First-principles data

According to r2SCAN+rVV10, Bi₃TeSe₆ (space group P2₁/m) has a theoretical band gap E_g of 0.0 eV.
At the r²SCAN level, indium monoxide (space group I4/mmm) shows a theoretical band gap E_g of 1.1 eV.
According to r²SCAN, barium zincate (space group P3₁21) has a theoretical band gap E_g of 2.9 eV.
At the HSE level, a random alloy of La0.75Lu1.25O3 (space group Ia-3) shows a theoretical band gap E_g of 5.0 eV.
At the HSE level, a statistically disordered mixed crystal of GdVₓCr₁₋ₓO₃ (x = 0.5) (space group Pnma) shows a theoretical band gap E_g of 2.6 eV.
At the HSE level, a statistically disordered mixed crystal of NiZnP₂O₇ (space group C2/m) shows a theoretical band gap E_g of 5.2 eV.
According to HSE, a statistically disordered mixed crystal of GaP₁₋ₓNₓ (x = 0.067) (space group P6₃mc) has a theoretical band gap E_g of 1.8 eV.
At the HSE level, a statistically disordered mixed crystal of ZrₓCe₁₋ₓO₂ (x = 0.75) (space group P2₁/c) shows a theoretical band gap E_g of 3.7 eV.
At the r²SCAN level, cubic strontium cobaltite shows a theoretical band gap E_g of 0.0 eV.
According to HSE, a random alloy of Al0.75B0.25N (space group P63mc) has a theoretical band gap E_g of 4.9 eV.
At the HSE level, a random alloy of Mg0.489Zn0.511Se (space group F-43m) shows a theoretical band gap E_g of 3.0 eV.
According to HSE, a statistically disordered mixed crystal of AlSb₁₋ₓAsₓ (x = 0.109) (space group F4̄3m) has a theoretical band gap E_g of 1.7 eV.